Compound	Symmetry	Functional	Result
trigonal TiVSiC	P-3m1	DFT (r2SCAN)	width of the hyperbolic energy window 0.00 eV; metric chroma (C*) 4; L* value 75; red–green coordinate a* 1; CIELAB b* 3; smallest principal value of ħω_p 2.83 eV
rock salt YTe	Fm-3m	r2SCAN+rVV10	width of the hyperbolic energy window 0.00 eV; metric chroma (C*) 43; L* value 60; red–green coordinate a* 17; CIELAB b* 40; smallest principal value of ħω_p 5.89 eV
tetragonal LiHg2In2	I4/mmm	r2SCAN+rVV10	width of the hyperbolic energy window 0.00 eV; metric chroma (C*) 1; L* value 93; red–green coordinate a* -1; CIELAB b* -1; smallest principal value of ħω_p 5.47 eV
tetragonal MgHgPb	P4mm	DFT (r2SCAN)	width of the hyperbolic energy window 0.00 eV; metric chroma (C*) 2; L* value 92; red–green coordinate a* -2; CIELAB b* 2; smallest principal value of ħω_p 5.54 eV
tetragonal HfTaCN	P4/mmm	DFT (r2SCAN)	width of the hyperbolic energy window 0.00 eV; metric chroma (C*) 36; L* value 90; red–green coordinate a* -3; CIELAB b* 36; smallest principal value of ħω_p 8.07 eV
LiCdGa	P63/mmc	DFT (r2SCAN)	width of the hyperbolic energy window 0.00 eV; metric chroma (C*) 1; L* value 86; red–green coordinate a* -1; CIELAB b* -1; smallest principal value of ħω_p 5.90 eV
rutile IrO2	-	DFT (r2SCAN)	width of the hyperbolic energy window 0.00 eV; metric chroma (C*) 16; L* value 45; red–green coordinate a* 15; CIELAB b* -5; smallest principal value of ħω_p 3.17 eV
nevskite (BiSe)	-	r2SCAN+rVV10	width of the hyperbolic energy window 0.00 eV; localised surface plasmon Q factor (−ε_1/ε_2) for 633 nm light 0.00
CaSb2	P21/m	DFT (r2SCAN)	width of the hyperbolic energy window 0.00 eV; metric chroma (C*) 2; L* value 79; red–green coordinate a* -1; CIELAB b* 2; smallest principal value of ħω_p 1.10 eV
tetragonal BaZnBi2	I4/mmm	r2SCAN+rVV10	width of the hyperbolic energy window 1.07 eV; metric chroma (C*) 13; L* value 70; red–green coordinate a* 0.00; CIELAB b* -13; smallest principal value of ħω_p 0.65 eV
trigonal Zr4NCl6	P-3m1	r2SCAN+rVV10	width of the hyperbolic energy window 0.46 eV; metric chroma (C*) 11; L* value 69; red–green coordinate a* -8; CIELAB b* -7; smallest principal value of ħω_p 0.00 eV
Sc2SnC MAX phase	-	DFT (r2SCAN)	width of the hyperbolic energy window 0.45 eV; metric chroma (C*) 10; L* value 78; red–green coordinate a* -1; CIELAB b* 10; smallest principal value of ħω_p 1.63 eV
B2 YZn	Pm-3m	DFT (r2SCAN)	width of the hyperbolic energy window 0.00 eV; smallest principal value of ħω_p 4.45 eV; localised surface plasmon Q factor (−ε_1/ε_2) for 532 nm light 0.00
rhombohedral ZnAl	R-3m	DFT (r2SCAN)	width of the hyperbolic energy window 0.00 eV; metric chroma (C*) 1; L* value 94; red–green coordinate a* 0.00; CIELAB b* -1; smallest principal value of ħω_p 10.12 eV
cubic ZrCu2Zn	Fm-3m	r2SCAN+rVV10	width of the hyperbolic energy window 0.00 eV; metric chroma (C*) 12; L* value 70; red–green coordinate a* 12; CIELAB b* 1; smallest principal value of ħω_p 4.50 eV
NaAg6Te4	I4/mmm	r2SCAN+rVV10	width of the hyperbolic energy window 0.00 eV; metric chroma (C*) 2; L* value 64; red–green coordinate a* 0.00; CIELAB b* -1; smallest principal value of ħω_p 2.08 eV